the C40 vanadium disilicide (0001) surface (space group P6422) (4.2 Å film) was studied in r²SCAN, where its electronic density of states near the Fermi level (within about 0.2 eV) equals 0.718 states/eV per atom.
The (111) surface of Ag (elemental silver) (4.8 Å film) was studied in WC, where its electronic density of states near the Fermi level (within about 0.2 eV) equals 0.306 states/eV per atom.
the B2 FeCo (110) surface (8.0 Å film) was studied in PBE, where its electronic density of states near the Fermi level (within about 0.2 eV) equals 0.638 states/eV per atom, its spin polarization P close to the Fermi level equals -60.85 % and its largest atomic spin magnetic moment equals 2.916 μ_B.
The (10-10) surface of Zr2TaC3 (space group P-3m1) (8.4 Å film) was studied in LDA, where its electronic density of states near the Fermi level (within about 0.2 eV) equals 0.414 states/eV per atom.
the epsilon-Hf3N2 (11-20) surface (8.0 Å film) was studied in PBE, where its electronic density of states near the Fermi level (within about 0.2 eV) equals 0.616 states/eV per atom.
Within LDA, MnP (manganese phosphide) (space group Pnma) is found to have an electronic density of states near the Fermi level (within about 0.2 eV) of 1.046 states/eV per atom.
RuNiGe2 (space group P4/mmm) was studied in revPBE, where its electronic density of states near the Fermi level (within about 0.2 eV) equals 0.497 states/eV per atom and its ⟨v_F⟩ equals 4.286 10⁵ m/s.
Within PBEsol, the D019 WCo3 (0001) surface (space group P63/mmc) (6.1 Å film) is found to have an electronic density of states near the Fermi level (within about 0.2 eV) of 1.020 states/eV per atom, a spin polarization P close to the Fermi level of -52.20 % and a largest atomic spin magnetic moment of 0.739 μ_B.
the WGeSi (100) surface (space group I4mm) (4.9 Å film) was studied in LDA, where its electronic density of states near the Fermi level (within about 0.2 eV) equals 0.487 states/eV per atom.
Within LDA, the (100) surface of CaZrAl2Pb2 (space group I4mm) (4.3 Å film) (remark: doubtful) is found to have an electronic density of states near the Fermi level (within about 0.2 eV) of 0.743 states/eV per atom.
the BaTl2 (10-10) surface (space group P63/mmc) (9.1 Å film) was studied in LDA, where its electronic density of states near the Fermi level (within about 0.2 eV) equals 1.063 states/eV per atom.
Within r²SCAN, the hexagonal nickel antimonide (10-10) surface (10.3 Å film) is found to have an electronic density of states near the Fermi level (within about 0.2 eV) of 0.659 states/eV per atom.
Within r²SCAN, FePtNi2 (space group Pmmm) is found to have an electronic density of states near the Fermi level (within about 0.2 eV) of 0.773 states/eV per atom, a ⟨v_F⟩ of 3.403 10⁵ m/s, a spin polarization P close to the Fermi level of -58.41 % and a largest atomic spin magnetic moment of 3.136 μ_B.
the IrCo4 (001) surface (space group C2/m) (16.1 Å film) was studied in PBE, where its electronic density of states near the Fermi level (within about 0.2 eV) equals 1.372 states/eV per atom, its spin polarization P close to the Fermi level equals -44.73 % and its largest atomic spin magnetic moment equals 1.859 μ_B.
The (111) surface of Li3As (lithium arsenide) (space group Pm-3m) (11.4 Å film) was studied in r²SCAN, where its electronic density of states near the Fermi level (within about 0.2 eV) equals 0.401 states/eV per atom.
Within PBE, CaBeTiPb2 (space group P4/nmm) is found to have an electronic density of states near the Fermi level (within about 0.2 eV) of 0.535 states/eV per atom, a spin polarization P close to the Fermi level of -15.33 % and a largest atomic spin magnetic moment of 0.857 μ_B.
the B2 TaW (110) surface (9.2 Å film) was studied in WC, where its electronic density of states near the Fermi level (within about 0.2 eV) equals 0.839 states/eV per atom.
Within PBE, the (0001) surface of Cu3Ga (space group P63/mmc) (6.4 Å film) is found to have an electronic density of states near the Fermi level (within about 0.2 eV) of 0.434 states/eV per atom.
the CaPd2Ge2 (100) surface (space group I4/mmm) (4.4 Å film) was studied in LDA, where its electronic density of states near the Fermi level (within about 0.2 eV) equals 0.739 states/eV per atom.
Within LDA, the (11-20) surface of AlNbN2 (space group R-3m) (7.2 Å film) is found to have an electronic density of states near the Fermi level (within about 0.2 eV) of 0.371 states/eV per atom.
the Mo2CSi (100) surface (space group Pmn21) (6.0 Å film) was studied in LDA, where its electronic density of states near the Fermi level (within about 0.2 eV) equals 0.507 states/eV per atom.
CaZn2AsSb (space group P3m1) was studied in PW91, where its electronic density of states near the Fermi level (within about 0.2 eV) equals 0.033 states/eV per atom.
Within LDA, hexagonal iron germanide is found to have an electronic density of states near the Fermi level (within about 0.2 eV) of 0.842 states/eV per atom, a spin polarization P close to the Fermi level of -35.77 % and a largest atomic spin magnetic moment of 1.542 μ_B. Measurements on it find an ordered moment of 1.67 μB (hexagonal, for Fe, 4.2 K).
Within PBEsol, a thin (11-20)-oriented layer of TaC (tantalum monocarbide) (about 8 Å thick) (remark: doubtful) is found to have an electronic density of states near the Fermi level (within about 0.2 eV) of 0.364 states/eV per atom.